Calculated properties

compound, space group, case, functional, remark, result, measured
Ta3NbN6, P63/mcm, -, r2SCAN+rVV10, -, net spin moment 0.0 Bohr magnetons per atom, -
ZnBeTe2, P-4m2, temperature: 300, Boltzmann equation in r2SCAN+rVV10, -, "isotropically averaged lattice contribution to the thermal conductivity at 300 K (vdW-corrected r2SCAN) 21.4 W m-1 K-1; lattice contribution to the thermal conductivity along the least conducting axis at 300 K, calculated by solving the BTE with the r²SCAN functional 18.84 W m-1 K-1; highest-to-lowest directional ratio of lattice thermal conductivity κ_l at 300 K obtained by solving the BTE with r2SCAN force constants 1.20; mean relative phonon linewidth at 300 K (BTE, r2SCAN) 0.50 %; wave-like tunneling fraction of the lattice thermal conductivity at 300 K from the Boltzmann transport equation with r2SCAN 0.00 %", -
MgCdSi2AsP3, P1, -, r2SCAN meta-GGA, -, volume per atom 22 Å^3/atom, -
BaMgCdBiSb(201) slab, P2/m, -, r2SCAN meta-GGA, -, surface energy per unit area 0.3 J/m2, -
CdBi4, R-3m, -, r2SCAN+rVV10, -, smallest principal plasma frequency 5.19 eV; largest principal plasma frequency 6.08 eV; a-axis plasma energy ħω_p 5.19 eV; Drude plasma frequency for E ∥ b 5.19 eV; unscreened plasma frequency along c 6.08 eV; v_F (rms) 9.30 10⁵ m/s, -
K2TiTeO6(210) slab, Fm-3m, -, r2SCAN meta-GGA, -, surface energy per unit area 1.0 J/m2, -
LiRu7Rh4, P-6m2, non-spin-polarized, r2SCAN meta-GGA, -, volume per atom 14 Å^3/atom, -
K3Li2AlGe2S8, P1, temperature: 300, Boltzmann equation in r2SCAN, -, "Tr(κ_L)/3 (r2SCAN, T = 300 K) 0.50 W m-1 K-1; lattice contribution to the thermal conductivity along the least conducting axis at 300 K, calculated by solving the BTE with the r²SCAN functional 0.31 W m-1 K-1; highest-to-lowest directional ratio of lattice thermal conductivity κ_l at 300 K obtained by solving the BTE with r2SCAN force constants 2.44; mean relative phonon linewidth at 300 K (BTE, r2SCAN) 6.80 %; wave-like tunneling fraction of the lattice thermal conductivity at 300 K from the Boltzmann transport equation with r2SCAN 46.12 %", -
ScNiAs, F-43m, temperature: 300, HSE06 hybrid DFT, -, "maximum directional lattice thermal conductivity κ_lat at T = 300 K (BTE with HSE06 force constants) 17.21 W m-1 K-1; average isotopically pure lattice thermal conductivity at 300 K (BTE, HSE06) 17.86 W m-1 K-1; 4ph share of the total scattering rate of heat-carrying phonons at 300 K (HSE06 phonon BTE) 7.5 %; MFP below which phonons contribute 50% of κ_lat at 300 K (HSE06, BTE) 31.7 nm; lattice thermal conductivity along the a axis at 300 K from the Boltzmann transport equation with HSE06 17.21 W m-1 K-1; κ_L along b at 300 K (BTE, HSE06) 17.21 W m-1 K-1", -
GeRuSe(110) slab, Pmn21, -, r2SCAN+rVV10, -, surface energy per unit area 1.3 J/m2, -
NiTi2O5, Cmcm, -, Boltzmann equation in r2SCAN+U, -, "proportion of κ_lat due to intermode phonon tunnelling at 300 K (Boltzmann transport, r²SCAN+U) 7.53 %; average phonon linewidth-to-frequency ratio at 300 K from the Boltzmann transport equation with r2SCAN+U 3.03 %", -
Ni3Mo2O6, C2/m, -, r2SCAN+U, -, max. atomic moment 1.73 μB; net magnetization 0.00 T; energy of the lowest non-ferromagnetic order relative to the ferromagnetic state -95 meV per magnetic atom, -
Zr11Sn2Te3, F222, -, r2SCAN+rVV10, -, net spin moment 0.0 Bohr magnetons per atom, -
LaIr2B2, Fddd, (110) surface, r2SCAN meta-GGA, -, work function Φ 3.8 eV, -
Ag2AuGe, Pmm2, -, r2SCAN meta-GGA, -, volume per atom 18 Å^3/atom, -
cubic BAs, F-43m, "wavelength: 266, thickness: 1000, diameter: 30, bias: 2, gap: HSE06, bands: semilocal", "HSE06, with r2SCAN's spin-orbit correction", -, computed band gap energy E_g of the photodiode material 1.75 eV, -
Bi2S3, R-3m, -, r2SCAN+D4, -, ΔH_f -0.4 eV atom⁻¹, "Bi2S3 (orthorhombic, Pnma): formation enthalpy -143.1 kJ/mol, or -0.2966 eV/atom (298 K)"
Fe2NiH, I4mm, transition: Curie, r2SCAN linear response, -, Curie temperature T_C in the mean-field approximation (linear-response method) 2211 K; Weiss temperature from linear-response exchange parameters 2201 K; linear-response magnon bandwidth W 654 meV; spin wave stiffness coefficient calculated by the linear-response method 515 meV Å², -
Cu3(BO3)2, P6/m, -, r2SCAN+U, the magnetic order is undecided, net spin moment 0.1 Bohr magnetons per atom, -
LiSr6Al6TaO18, R-3, -, r2SCAN meta-GGA, -, mass per unit volume 4.37 g cm⁻³; formation energy with respect to competing phases 62 meV/atom; cohesive energy 6.10 eV atom⁻¹, -
Ir3Zn2Al, P-3m1, -, DFT (PBEsol), -, mass per unit volume 15.23 g cm⁻³; formation energy with respect to competing phases 26 meV/atom; N(E_F) 0.33 per eV per atom, -
MgGa3ZrN5, R3m, -, r2SCAN meta-GGA, -, volume per atom 12 Å^3/atom, -
NiAs-type PtSb, -, -, r2SCAN meta-GGA, -, compression modulus 137 GPa, -
VSbO3, Pnma, -, "r2SCAN+U, with HSE06's ε∞", -, maximum zone-center phonon frequency with LO-TO splitting 687 cm^-1; maximum principal refractive index n_max 2.56, -